Simulation summary

Calculations on Pt2Se6Sn (space group C2/m, no. 12) with GW (G0W0 from r2SCAN) yield a theoretical smallest direct band-gap energy Eg,dir of 1.69 eV, a Z(VBM) of 0.75, a QP renormalization factor Z_CBM of 0.76, a theoretical band gap with SOC of 1.11 eV and a theoretical minimum direct band gap with spin-orbit coupling of 1.67 eV.
Calculations on magnesium dimolybdate (space group P21, no. 4) with r2SCAN yield a molybdenum 4d occupation number per atom of 3.4, a band center ε_4d − E_VBM of occupied Mo states of -3.56 eV, an oxygen 2p occupation number per atom of 4.8 and a band center ε_2p − E_VBM of occupied O states of -1.93 eV.
Calculations on CrF6FeIn (space group C2, no. 5) with r2SCAN+U shifted to the HSE06 gap yield a refractive index n in the crystallographic c direction at λ = 589 nm of 1.68, a refractive index na at 589 nm of 1.69 and a b-axis refractive index at 589 nm of 1.70.
With r2SCAN, we obtain for HfNbCS (space group P-6m2) a C11 of 340 GPa, a C12 of 102 GPa, a C13 of 127 GPa, a C33 of 357 GPa and a C44 of 141 GPa.
Calculations on BaSr4Zn (space group P4/mmm, no. 123) with r2SCAN yield a CIE L* of 83, an a* coordinate in CIELAB color space of -3, a b* of 17 and a CIELAB chroma of 17.
Calculations on ordered Hf2In0.5Al0.5 (space group C2/m, no. 12) with r2SCAN yield a size of the Al NMR quadrupolar coupling CQ of 7.82 MHz and a highest zero-field quadrupole resonance frequency of the Al nuclei of 2.10 MHz.
With r2SCAN, we obtain for AlAuLa (space group P-6m2, no. 187) a ratio of absorption cross-section to particle volume for a small sphere suspended in water at wavelengths of 400 to 700 nm of 22 μm²/μm³ and a ratio of absorption cross-section to particle volume for a small sphere suspended in water at wavelengths of 700 to 1350 nm of 6.1 μm²/μm³.
With r2SCAN, we obtain for LaNi2Si (space group R-3m, no. 166) a principal component of the electric field gradient at the lanthanum site of -20.4 ×10²¹ V/m², a La quadrupolar asymmetry parameter ηQ of 0.00, a size of the La NMR quadrupolar coupling CQ of 102 MHz, a highest zero-field quadrupole resonance frequency of the La nuclei of 21.8 MHz, a principal component of the electric field gradient at the nickel site of 4.09 ×10²¹ V/m² and a Ni quadrupolar asymmetry parameter ηQ of 0.00.
With r2SCAN, we obtain for MnSiTa (space group Pnma, no. 62) a ρλ figure of merit along the worst transport axis of 38.2 ×10⁻¹⁶ Ω m² and a degree of spin polarization of the current of -31 %.
With r2SCAN, we obtain for matlockite-type ClOPm a size of the Cl NMR quadrupolar coupling CQ of 0.739 MHz and a highest zero-field quadrupole resonance frequency of the Cl nuclei of 0.369 MHz.
Calculations on H8N3O2P (space group P21/c, no. 14) with r2SCAN+rVV10 yield an average net Bader charge per P atom of 3.77 e, an average net Bader charge per O atom of -1.55 e, an average net Bader charge per N atom of -1.50 e and an average net Bader charge per H atom of 0.48 e.
Calculations on AlNi4PPd (space group P4/mmm, no. 123) with r2SCAN yield a N_3d(EF) of Ni in states/(eV·Ni atom) of 0.16, a N_4d(EF) of Pd in states/(eV·Pd atom) of 0.084, a N_3p(EF) of Al in states/(eV·Al atom) of 0.12 and a N_3p(EF) of P in states/(eV·P atom) of 0.11.